Simulation summary

crystal; space group; case; method; remark; result
gas-phase dissociative ionization e⁻ + SnMe3Ph → SnMe2Ph + CH3⁺ + 2 e⁻; -; -; ωB97M-V//ωB97X-D3(BJ); not checked against measurements; thermochemical threshold energy at 0 K 12.70 eV
SiN adsorbed on Ru(0001); -; -; rev-vdW-DF2; this method missed its lab check; formation energy (against NH3(g), SiH4(g) and H2(g)) -1.07 eV
2H-tungsten disulphide; P63/mmc; calcium on the tungsten site; r2SCAN+rVV10; -; "Bader charge of the Ca atom (defect charge 0) 1.31 e; Bader charge of the Ca atom (defect charge -1) 1.30 e"
gas-phase protolytic ligand exchange between TaF5 and (CH3)3CNH2 forming Ta((CH3)3CNH)F4 and HF; -; -; ωB97M-V//ωB97X-D3(BJ); "this method missed its lab check on activation energies; the saddle lies below the separated products"; activation enthalpy at 298 K (from separated reactants, singlet path) 36.8 kJ/mol
amorphous SiO2 surface with an OH density of 4.1 nm⁻²; -; "reaction O-[C3H9Si]* + HfCp(NMe2)3 → O-Hf(C5H5)(NMe2)2* + [C3H9Si]NMe2 (HfCp(NMe2)3 = (cyclopentadienyl)tris(dimethylamido)hafnium) at a full inhibitor layer of (dimethylamino)trimethylsilane (bound by SiMe3(NMe2) + H* → SiC3H9* + C2H7N; 2.8 per nm²), 1.45 nm² periodic slab model"; optB88-vdW//r2SCAN+rVV10; "not checked against measurements; an unconfirmed saddle; one patch of a glass that a learned potential made; the slab has a lower form"; "transition-state energy (relative to the separated reactants) 1.79 eV; activation barrier (from the adsorbed state) 2.72 eV"
clean W(110); -; "reaction MoO2Cl2 → MoOCl2* + O* at a full inhibitor layer of pyridine (bound by pyridine → C5H4N* + ½ H2; 4.7 per nm²), less one molecule per cell,, 1.48 nm² surface unit cell, gas-phase pressure of 10 Pa"; transition-state theory on rev-vdW-DF2//r2SCAN+rVV10; "not checked against measurements; from a constrained structure, not a true saddle; its electronic state is in doubt; the inhibitors move aside, over an unknown barrier; the rate leaves out the wait in a deeper state, so may be far too fast; the top may be a constrained point on the way into the layer; with estimated vibrations"; "log10 of the net rate per site in s⁻¹, ignoring competing reactions (250 °C) 1.3; log10 of the net rate per site in s⁻¹, ignoring competing reactions (400 °C) 3.8; log10 of the net rate per site in s⁻¹, ignoring competing reactions (550 °C) 4.1"
substrate-free HfO2 film 6 cation layers thick, cut parallel to the (100) plane of the monoclinic P21/c crystal; -; 27 Å² surface cell, 1 HF added to each of the top and bottom faces; one-shot HSE06 on r2SCAN+rVV10 orbitals and geometries; "this method missed its lab check; sensitive to the arrangement of H; the k-mesh can miss a band edge"; ionisation energy (from the bulk band edge, mean of both faces) 9.04 eV
cubic aluminum arsenide; -; vacant As lattice site, q = +1; PBEsol; "a lower structure may have been missed; this charge state may not be the stable one"; distance from the vacant site to Al (the 4 nearest Al) 2.36 Å
180° domain wall on (21-30) in wurtzite-type AlN containing a N vacancy; -; IDB*, kink density 1 per 2.5 cells, wall displacement via kink migration, charge +1, wall coverage one defect per 82 Å²; HSE06 on r2SCAN+rVV10 geometries; "not checked against measurements; uncorrected for its images' field, which can attract the wall"; "barrier for the wall to step through the defect (easier direction) 0.616 eV; barrier for the wall to step through the defect (harder direction) 0.618 eV; highest overall climb for the wall to pass the defect (easier direction) 1.228 eV; highest overall climb for the wall to pass the defect (harder direction) 1.268 eV"
interstitial H at the interface between SiO2 and Si0.5Ge0.5(001) strained to the Si lattice; -; depth 2.1 Å in Si0.5Ge0.5 (interface 1), 2-fold Si coordination for q = +1, 1-fold for q = -1; r²SCAN; "one site in one model; one charge is only metastable; includes a wider rearrangement of the stack; its depth differs with its charge; the same calculation in HSE06 missed its lab check"; transition level above valence band of Si0.5Ge0.5 (0/-1) -0.06 eV
EI fragmentation Co(CO)(NO)(PF3) + e⁻ → [CO]⁺ + Co(NO)(PF3) + 2e⁻ (gas phase); -; -; ωB97M-V//ωB97X-D3(BJ); "not checked against measurements; spin-contaminated"; thermochemical threshold energy at 0 K 15.55 eV
a-In–Ga–Zn–O with cation ratio In:Ga:Zn = 1:4:1; -; O atom (bonded to 1 In and 1 Ga at 1.80 to 2.03 Å), quenched sample no. 2, free of defects; r2SCAN with semicore states; "such values missed their lab check; a learned potential made the glass"; quadrupole coupling C_Q of ¹⁷O 5.14 MHz
gas-phase reaction La(iPr-fmd)3 + H2O → La(OH)(iPr-fmd)2 + HiPr-fmd; -; iPr-fmd: N,N'-diisopropylformamidinato; transition-state theory on ωB97M-V//PBE0-D3(BJ); "not checked against measurements; the saddle lies below the separated products; the reactants first form a complex; the barrier from the reactants' complex may be much higher; at the collision or kT/h limit"; log10 of the rate per molecule in s⁻¹ under 100 Pa of the co-reactant (300 °C) 6.9
bare (110) facet of GaAs; -; in-plane supercell area: 1.35 nm2; HSE06//r2SCAN+rVV10; -; "highest occupied level of the slab (relative to vacuum) -5.33 eV; lowest unoccupied level of the slab (relative to vacuum) -3.91 eV"
Be + Sb system (two neutral atoms in free space); -; lowest-lying state found, classical elastic scattering, repulsive part of the interaction, vs. relative kinetic energy; scalar-relativistic ωB97M-V; not checked against measurements; "momentum-transfer cross section (at 100 eV) 2.53 Å²; momentum-transfer cross section (at 300 eV) 1.37 Å²; momentum-transfer cross section (at 1000 eV) 0.604 Å²; momentum-transfer cross section (at 3000 eV) 0.248 Å²"
wurtzite gallium(III) nitride; P63mc; manganese-hydrogen pair (Mn_Ga–H_i), charge +1, Cs symmetry, local vibrational mode: the 2nd highest of 4, a bend or wag of H across its bond to N; PBEsol at r2SCAN's lattice; may lie within the host's longitudinal optical band; harmonic wavenumber 769 cm-1
clean Si(100)-p(2×2) with buckled dimers; -; "surface Si atom (bonded to 3 Si, and to N of the adsorbate; 0.3 Å below the adsorbate-free surface's top heavy atom) beside intact adsorbed NMe3, adsorption density 0.85 nm⁻²"; r2SCAN ΔSCF on r2SCAN+rVV10 geometries; -; "core-level Si 2p3/2 binding energy (from the vacuum level of the adsorbate-free surface, calibrated to one measured line) 105.03 eV; core-level Si 2p3/2 binding-energy shift (relative to the substrate's own line) 0.79 eV; initial-state part of the Si 2p3/2 shift (relative to the substrate's own line) 0.69 eV; final-state (screening) part of the Si 2p3/2 shift (relative to the substrate's own line) 0.10 eV"
amorphous InGaZnO4; -; "In atom (neighbours O at 2.05, 2.10, 2.11, 2.25, 2.33 and 2.64 Å; nearest metal Zn at 3.12 Å; 3.57 Å from the defect) at interstitial H (charge 0; as H on metal; nearest metals Zn at 1.7 Å, Zn at 2.7 Å, Zn at 2.8 Å, Ga at 2.9 Å and Zn at 3.0 Å)"; r²SCAN; "a learned potential made the glass; this form is never the stable one in HSE06"; "net s spin on the atom (in its PAW sphere) -0.001 electrons; net p spin on the atom (in its PAW sphere) -0.001 electrons; net d spin on the atom (in its PAW sphere) 0.000 electrons"
Rh6CaAs4; P-6m2; crystal structure from r2SCAN; LAK; -; "ballistic conductance per area (across the (0001) plane) 0.411 ×10¹⁵ S/m²; ballistic conductance per area (across the (10-10) plane) 0.384 ×10¹⁵ S/m²; ballistic conductance per area (across the (11-20) plane) 0.393 ×10¹⁵ S/m²; ballistic conductance per area (across the (10-11) plane) 0.394 ×10¹⁵ S/m²"
a-In–Ga–Zn–O with cation ratio In:Ga:Zn = 2:3:1; -; quenched sample no. 1, free of defects; LAK ΔSCF on r2SCAN geometries; "such values missed their lab check; a learned potential made the glass"; "change in the mean binding-energy difference O 1s less In 3d (relative to crystalline In2O3) 0.30 eV; change in the mean binding-energy difference O 1s less Ga 2p (relative to crystalline β-Ga2O3) -0.35 eV; change in the mean binding-energy difference O 1s less Zn 2p (relative to crystalline ZnO) -0.10 eV"
N/Ti-terminated TiN(100) with adsorbed CH3C(CH3)N; -; -; rev-vdW-DF2; -; "shortest bond from adsorbate N to surface Ti 1.90 Å; C-C bond length within the adsorbate 1.52 Å; C-N bond length within the adsorbate 1.26 Å"
α-AlF3(01-12) with one extra AlF3 formula unit; -; reaction Al(NMe2)* + F* + Ga(NMe2)3(g) → Al(NMe2)2* + GaF(NMe2)2(g) at the added Al atom (originally bonded to 5 F), in-plane supercell area: 1.92 nm2; r2SCAN+rVV10; not checked against measurements; reaction energy of the ligand's uptake 0.11 eV
a-In–Ga–Zn–O with cation ratio In:Ga:Zn = 1:3:2; -; 24 Zn atoms, quenched sample no. 1, free of defects; LAK on r2SCAN geometries; "such values missed their lab check; a learned potential made the glass"; "mean size of the quadrupole coupling C_Q of ⁶⁷Zn (over all) 21.7 MHz; mean size of the quadrupole coupling C_Q of ⁶⁷Zn (over the 19 bonded to 4 O) 22.5 MHz; mean size of the quadrupole coupling C_Q of ⁶⁷Zn (over the 5 bonded to 5 O) 18.8 MHz"
C2H2(ads) → CHC(ads) + H(ads) on Si-terminated Mo5Si3(110); -; -; rev-vdW-DF2; this method missed its lab check; "activation barrier from the adsorbed reactant 1.62 eV; energy of the transition state relative to the gas-phase reactant -1.10 eV"
ruthenium aluminide (RuAl); Pm-3m; copper diffusing by the vacancy mechanism, replacing aluminum, with an aluminum-site vacancy as its partner; optB86b-vdW on r2SCAN geometries; "the same calculation in r2SCAN missed its lab check; a structure wasn't relaxed in its final electronic state; an upper bound; the vacancy wasn't relaxed in its final electronic state"; activation energy of diffusion at a fixed vacancy concentration 2.89 eV
vacuum-separated ZrO2 (001) slab containing 6 cation planes and constructed from the non-centrosymmetric orthorhombic structure (space group Pca2_1); -; c as polar axis, both surfaces NH-substituted (1 NH for 1 O per 27 Å² on each), P+ and P− faces as cut; r2SCAN+rVV10; "not checked against measurements; the film left that phase as it relaxed, and what it became depends on the search"; "mean bond length in cation layer 1 (counted from the polarization's positive face) 2.086 Å; mean bond length in cation layer 2 (counted from the polarization's positive face) 2.131 Å; mean bond length in cation layer 3 (counted from the polarization's positive face) 2.136 Å; mean bond length in cation layer 4 (counted from the polarization's positive face) 2.136 Å; mean bond length in cation layer 5 (counted from the polarization's positive face) 2.131 Å; mean bond length in cation layer 6 (counted from the polarization's positive face) 2.086 Å"
La,W-codoped polar orthorhombic ZrO2 (Pca2₁) with 6.25% La and 3.12% W on the cation sites; -; relaxed lattice parameters and positions (zero stress), one Zr29La2WO64 SQS, no configurational averaging; LDA; not checked against measurements; "lattice constant a 5.237 Å; lattice constant b 5.056 Å; lattice constant c 5.067 Å"
titanium trialuminide (Al3Ti); I4/mmm; hydrogen displaced off-center from the aluminum lattice site, Al site, Wyckoff position 4d, Al3Ti-type (D0_22); RPBE; not checked against measurements; "formation energy relative to that of H's most stable site (extreme Al-rich limit, where a native defect costs no energy) 2.23 eV; formation energy relative to that of H's most stable site (extreme Ti-rich limit, where a native defect costs no energy) 1.63 eV; formation energy relative to that of H's most stable site (chemical potentials midway between their two extremes) 1.93 eV"
CdS; F-43m; slip by 1/2[1-10] on (110); r²SCAN; -; slip vector length 4.156 Å
amorphous Ga-Zn oxide (Ga:Zn = 1:2); -; O atom (of those within 4 Å) whose 1s level changes most at interstitial H (charge -1); r2SCAN ΔSCF; "not checked against measurements; a learned potential made the glass; some sites include a lasting rearrangement of the glass; most sites probably have a lower form"; scatter (1σ) of the core-level O 1s binding-energy shift (over 8 sites) 0.25 eV
exit-channel complex of the gas-phase GaF3 + AlI3 → GaF2I + AlFI2 ligand exchange; -; singlet state; ωB97X-D3(BJ); -; "entropy at 298 K and 1 bar relative to the separated reactants -153.5 J/(mol K); Ga-I distance (additional bond between the two reactants) 2.58 Å; Ga-I Mayer bond order (additional bond between the two reactants) 0.70; F-Al distance (additional bond between the two reactants) 1.76 Å; F-Al Mayer bond order (additional bond between the two reactants) 0.72; total Hirshfeld charge on the first reactant's atoms -0.32 e"
short-circuited Ru(0001)/wurtzite Al0.67Sc0.33N(0001)/Ru(0001) capacitor; -; 8 cation planes thick, ordered alloy with zigzag chains of the rarer cation, hcp Ru strained to fit the film, abrupt single-domain model, planes counted from the interface that the polarization points away from; r2SCAN+rVV10; not checked against measurements; "out-of-plane polar cation-anion offset in cation plane 7 0.51 Å; out-of-plane polar cation-anion offset in cation plane 8 0.55 Å"